* HfNi6Si6 (P6/mmm), (10-11) surface, 7.4 Å film: DFT (r2SCAN) work function 4.9 eV
* RuCo3Cu (R3m, rhombohedral): DFT-PBEsol transverse speed of sound in a polycrystal 3.268 km/s, elastic Debye temperature 483.4 K
* BaSrSi (Pnma), (100) surface, 12.6 Å film: SG4 electron affinity 1.6 eV
* In6As5Sb (P-1, triclinic), neutral lithium interstitial, 24-atom supercell: hybrid DFT (HSE06) density of states within about 0.4 eV of the Fermi level 0.349 states/eV per atom
* LaIrAl (Pnma), neutral Ir vacancy, 24-atom cell, from the pure elements: DFT (r2SCAN) formation energy 2.2 eV
* Ti3ZnAl (Cmcm, orthorhombic), (010) facet, d_slab = 10.3 Å: DFT (r2SCAN) density of states within about 0.2 eV of the Fermi level 1.516 states/eV per atom
* Ru6CoAg (P4/mmm, tetragonal), nickel-on-cobalt substitution, site fraction 1/4: DFT (r2SCAN) lattice constant a 3.777 Å, lattice constant c 7.580 Å, mean distance from the doped site to its 12 nearest neighbours 2.637 Å, change in volume per atom 0.151 %
* Hf2Ta3 (C2/m), (001) surface, 14.5 Å film: PET-OMat-S (machine-learned potential) surface energy 2.0 J/m²
* ordered Mg0.75Cd0.25S (P-43m, cubic), gallium-on-cadmium substitution, site fraction 1/8: SevenNet-0 (machine-learned potential) substitution energy -0.2 eV
* K3NaZn2Sn2 (Pm, monoclinic), neutral hydrogen interstitial, supercell size: 32 atoms, reference: pure elements: PBEsol+D3(BJ) (remark: doubtful: it includes the strain energy of another functional's geometry) formation energy 0.3 eV
* Mg4SeSTe2 (I-4): SCAN+rVV10 volume 28 Å³ per atom
* Co4Hf2SiGe3 (Amm2, orthorhombic): DFT (r2SCAN) density 10.03 g/cm³, mean distance to the nearest neighbour 2.368 Å, lattice constant a 5.315 Å, lattice constant b 5.313 Å, lattice constant c 9.834 Å, mean distance from Si to its 5 nearest neighbours 2.240 Å
* Sr4PoS3 (Pm-3m, cubic): DFT-PBEsol volume 30 Å³ per atom
* Zr4RuPd (P4/mmm, tetragonal), neutral vacancy on the palladium sublattice, supercell size: 24 atoms, reference: pure elements: DFT (r2SCAN) formation energy 2.3 eV
* MgCo4Ge6 (I-42m), (001) surface, 4.3 Å film: vdW-DF3-opt2 work function 5.1 eV
* Ti4Nb3 (I4/mmm, tetragonal): MACE-MPA-0 (machine-learned potential) (remark: doubtful: it relaxed to a cell whose proportions differ from the given one's by over 8%; without LO-TO splitting) highest zone-center phonon frequency 201 cm⁻¹
* In2Ga2N3As (Cm, monoclinic), neutral arsenic on the gallium site (site 1 of 2), 32-atom supercell: DFT (r2SCAN) mean outward shift of the defect site's first shell of neighbours 0.170 Å, largest shift of a host atom 0.203 Å
* AgCuAl4 (P3m1, trigonal): HISS (remark: doubtful) density of states within about 0.2 eV of the Fermi level 0.263 states/eV per atom
* K2IrO4 (C2/m, monoclinic): r2SCAN+D3(BJ)-ATM (remark: doubtful: differences from other cells or methods may come from unequal k-meshes, smearings or other settings) largest spin moment on one atom 0.408 μB
* Mg2Y3Au2AgIn (Amm2, orthorhombic), (110) facet, d_slab = 3.8 Å: hybrid DFT (HSE06) (remark: doubtful: it includes the strain energy of another functional's geometry) surface energy 1.2 J/m²
* Mg2SiO4 (Cmc21, orthorhombic), hydrogen-on-oxygen substitution (site 1 of 4), site fraction 1/24: DFT (r2SCAN) substitution energy 7.3 eV
* LaYMg6 (P4/mmm, tetragonal): DFT (r2SCAN) density 3.049 g/cm³, mean distance to the nearest neighbour 3.193 Å, lattice constant a 5.232 Å, lattice constant c 7.434 Å, mean distance from Mg to its 8 nearest neighbours 3.209 Å
* Cu2STe (I-42d): r2SCAN+D4 density of states within about 0.2 eV of the Fermi level 0.677 states/eV per atom
* Rb2MoO2S2 (C2/c, monoclinic), (001) facet, d_slab = 8.4 Å: DFT (r2SCAN) surface energy 0.2 J/m²
* CsRb2K2LiBi2 (R-3m, rhombohedral): hybrid DFT (HSE06) bulk modulus 11 GPa
* BaCaGa6SiGe (Amm2, orthorhombic): DFT (r2SCAN) density of states within about 0.4 eV of the Fermi level 0.229 states/eV per atom, energy of mixing from Ba2Ga6SiGe and Ca2Ga6SiGe in the Amm2 structure 9.511 meV/atom
* CaPd4Au8 (C2/m, monoclinic): r2SCAN+rVV10 density of states within about 0.4 eV of the Fermi level 0.366 states/eV per atom
* CrTiHfN3 (P3m1, trigonal), (11-20) facet, d_slab = 9.2 Å: hybrid DFT (HSE06) (remark: not the ground state) calculated band gap 0.0 eV
* Hf2FeIn (P4/mmm): MS-PBEl density of states within about 0.4 eV of the Fermi level 0.715 states/eV per atom
* BaCoF6 (R-3m, rhombohedral), (11-20) facet, d_slab = 10.9 Å: MS0 net magnetic moment 0.6 μB per atom
* Nb4GaC2P (P-6m2, hexagonal): PET-OMAD-S (machine-learned potential) formation energy -0.7 eV per atom
* HfPtNi4 (F-43m, cubic), copper-on-platinum substitution, site fraction 1/4: BEEF-vdW substitution energy 0.9 eV